Simulation summary

clean Cu(111), surface Cu atom (bonded to 2 H and 9 Cu; 0.1 Å above the adsorbate-free surface's top heavy atom; one of 2 alike) beside reacted H2 (split into 2 × H (on Cu)), coverage 1.14 per nm² by r²SCAN on r²SCAN+rVV10 geometries (remark: other products may be lower) → Cu Bader charge (ground state) 0.15 e, final-state partial charge on Cu from Bader analysis, including the charge of the core hole 0.64 e